Simulation summary

rev-vdW-DF2 gives the reaction Al(C2H5)2F* → Al(C2H5)F* + C2H5* on Al-terminated γ-TiAl(110) (remark: this method missed its lab check) an intrinsic activation energy of the surface step, from the adsorbed reactant of 0.05 eV and an energy of the activated complex relative to the reactant in the gas phase of -1.54 eV.

optB88-vdW//rev-vdW-DF2 gives the elementary step CH$_{4}$* → CH$_{3}$* + H* on CH$_{3}$-precovered Ru(0001) (6.9 CH$_{3}$/nm²) (simulation cell of 1.02 nm² in the surface plane) (remark: the same calculation in rev-vdW-DF2 missed its lab check on clean surfaces' barriers) an intrinsic activation energy of the surface step, from the adsorbed reactant of 0.88 eV, an activation energy of the reverse reaction from the separately adsorbed products of 0.56 eV, an energy of the activated complex relative to the reactant in the gas phase of 0.62 eV and a change in transition-state energy from the clean surface, with both energies relative to the gas of 0.03 eV.

optB88-vdW//rev-vdW-DF2 predicts that the reaction CH3N(CH3)CH2CHN(CH3)CH3* → CH3N(CH3)CHCHN(CH3)CH3* + H* on Ni-terminated δ-Ni2Si(100) (axes b < a < c) (remark: the same calculation in rev-vdW-DF2 missed its lab check) has an intrinsic activation energy of the surface step, from the adsorbed reactant of 1.00 eV.

r2SCAN+rVV10//rev-vdW-DF2 gives the reaction Ta((CH3)3CN)(N(CH3)2)2(NH3)* → Ta((CH3)3CN)(N(CH3)2)2(NH2)* + H* on N-terminated ε-TaN(10-11) (remark: the same calculation in rev-vdW-DF2 missed its lab check) an intrinsic activation energy of the surface step, from the adsorbed reactant of 0.80 eV.

rev-vdW-DF2 predicts that the decomposition of the SiO adsorbate to O and Si adatoms on mixed Al/Sc-terminated Al$_{3}$Sc(111) (remark: this method missed its lab check) has an intrinsic activation energy of the surface step, from the adsorbed reactant of 0.11 eV and an energy of the activated complex relative to the reactant in the gas phase of -2.49 eV.

r2SCAN+rVV10//rev-vdW-DF2 gives CH$_{3}$CCH* dissociation to CH$_{2}$CCH* + H* at the (110) surface of molybdenum (remark: the same calculation in rev-vdW-DF2 missed its lab check) an intrinsic activation energy of the surface step, from the adsorbed reactant of 0.70 eV and an energy of the activated complex relative to the reactant in the gas phase of -3.66 eV.

optB88-vdW//rev-vdW-DF2 gives the ligand-dissociation step Ir(cyclo[C(CH$_{2}$)CHCHCHCH])* ⟶ Ir* + cyclo[C(CH$_{2}$)CHCHCHCH]* at the Ir(211) surface (remark: the same calculation in rev-vdW-DF2 missed its lab check) an intrinsic activation energy of the surface step, from the adsorbed reactant of 1.08 eV.

RPBE//rev-vdW-DF2 gives the reaction TiCpCl3* → TiCpCl2* + Cl* on Si-terminated TiSi(210) (axes b < c < a) an intrinsic activation energy of the surface step, from the adsorbed reactant of 0.03 eV and an energy of the activated complex relative to the reactant in the gas phase of -0.25 eV.

r2SCAN+rVV10//rev-vdW-DF2 gives CCN* dissociation to C2* + N* at the (211) surface of rhodium (remark: the same calculation in rev-vdW-DF2 missed its lab check; the slab's lower magnetic state isn't used) an intrinsic activation energy of the surface step, from the adsorbed reactant of 1.57 eV.

optB88-vdW//rev-vdW-DF2 predicts that the reaction SiClI2* → SiI2* + Cl* on Ni/Si-terminated NiSi(111) (remark: the same calculation in rev-vdW-DF2 missed its lab check) has an intrinsic activation energy of the surface step, from the adsorbed reactant of 0.21 eV.

optB88-vdW//rev-vdW-DF2 predicts that the reaction Mo(N(CH3)2)N* → MoN* + N(CH3)2* on Mo/N-terminated β-Mo2N(001) (remark: the same calculation in rev-vdW-DF2 missed its lab check) has an intrinsic activation energy of the surface step, from the adsorbed reactant of 1.19 eV.

r2SCAN+rVV10//rev-vdW-DF2 predicts that CH$_{3}$N(CH)CH$_{2}$CH(CH$_{3}$)O* dissociation to CH$_{3}$N(C)CH$_{2}$CH(CH$_{3}$)O* + H* at the (111) surface of nickel (remark: the same calculation in rev-vdW-DF2 missed its lab check) has an intrinsic activation energy of the surface step, from the adsorbed reactant of 0.13 eV.

rev-vdW-DF2 gives dissociation of adsorbed SiH$_{3}$Cl into SiH$_{3}$* and Cl* on Si-terminated NiSi$_{2}$(111) (remark: this method missed its lab check) an intrinsic activation energy of the surface step, from the adsorbed reactant of 0.55 eV and an energy of the activated complex relative to the reactant in the gas phase of 0.26 eV.

rev-vdW-DF2 gives the adsorbed-state conversion of Hf(NH$_{2}$)Cl$_{3}$ into Hf(HCl)(NH)Cl$_{2}$ on (100)-oriented HfN with hafnium/nitrogen surface termination (remark: this method missed its lab check; the program warned about an electronic state) an intrinsic activation energy of the surface step, from the adsorbed reactant of 3.02 eV.

r2SCAN+rVV10//rev-vdW-DF2 gives CH$_{3}$C(CH$_{3}$)NC(CH$_{3}$)N(a) → CH$_{3}$C(CH$_{2}$)NC(CH$_{3}$)N(a) + H(a) on NiAl(110)-Al/Ni (remark: the same calculation in rev-vdW-DF2 missed its lab check) an intrinsic activation energy of the surface step, from the adsorbed reactant of 0.74 eV.

optB88-vdW//rev-vdW-DF2 gives dissociation of adsorbed SiBr$_{2}$N(CH$_{3}$)$_{2}$ into SiBrN(CH$_{3}$)$_{2}$* and Br* on Si-terminated NbSi$_{2}$(10$\bar{1}$2) (remark: the same calculation in rev-vdW-DF2 missed its lab check) an intrinsic activation energy of the surface step, from the adsorbed reactant of 0.36 eV.

RPBE//rev-vdW-DF2 gives the reaction HCHO* → HCO* + H* on Al-terminated Al3Ta(110) (remark: the top lies below the separated reactants or products) an intrinsic activation energy of the surface step, from the adsorbed reactant of 0.86 eV and an energy of the activated complex relative to the reactant in the gas phase of 0.00 eV.

r2SCAN+rVV10//rev-vdW-DF2 gives CH$_{2}$CHCCH* → CHCHCCH* + H* on the Si-terminated (10$\bar{1}$1) surface of hexagonal MoSi$_{2}$ (remark: the same calculation in rev-vdW-DF2 missed its lab check; a much lower path may exist) an intrinsic activation energy of the surface step, from the adsorbed reactant of 1.16 eV and an energy of the activated complex relative to the reactant in the gas phase of -2.81 eV.

rev-vdW-DF2 gives the reaction Ti(cyclo[CCHCHCHCH])* → Ti* + cyclo[CCHCHCHCH]* on Si-terminated C49-TiSi2(021) (axes a < c < b) (remark: this method missed its lab check) an intrinsic activation energy of the surface step, from the adsorbed reactant of 2.31 eV.

r2SCAN+rVV10//rev-vdW-DF2 predicts that scission of surface-bound CH$_{3}$N(CH$_{2}$)CH$_{2}$CHN(CH$_{2}$)CH$_{3}$ into surface-bound CH$_{3}$NCH$_{2}$CHN(CH$_{2}$)CH$_{3}$ and CH$_{2}$ on the Co/Si termination of CoSi(100) (remark: the same calculation in rev-vdW-DF2 missed its lab check; the slab's lower magnetic state isn't used) has an intrinsic activation energy of the surface step, from the adsorbed reactant of 1.20 eV.

RPBE//rev-vdW-DF2 gives cleavage of SiICH$_{2}$CHCH$_{2}$* into CH$_{2}$CHCH$_{2}$* and SiI* on PtSi(011) terminated by Si (axis convention b < a < c) an intrinsic activation energy of the surface step, from the adsorbed reactant of 0.57 eV.

RPBE//rev-vdW-DF2 gives dissociation of adsorbed CH$_{3}$C(O)CHCC into CH$_{2}$C(O)CHCC* and H* on Si-terminated CoSi$_{2}$(111) (remark: the surface itself rearranges) an intrinsic activation energy of the surface step, from the adsorbed reactant of 1.74 eV.

RPBE//rev-vdW-DF2 predicts that cyclo[CH(SiCl)CHCHCHCH]_ads → Cp_ads + SiCl_ads on IrSi(011) (Si termination, b < a < c) has an intrinsic activation energy of the surface step, from the adsorbed reactant of 0.59 eV.

optB88-vdW//rev-vdW-DF2 predicts that Ti(CH$_{3}$CH(CH$_{3}$)O)4* → Ti(CH$_{3}$CH(CH$_{3}$)O)3* + CH$_{3}$CH(CH$_{3}$)O* on the Al-terminated Al$_{3}$Ti(110) surface (remark: the same calculation in rev-vdW-DF2 missed its lab check) has an intrinsic activation energy of the surface step, from the adsorbed reactant of 0.78 eV and an energy of the activated complex relative to the reactant in the gas phase of -2.69 eV.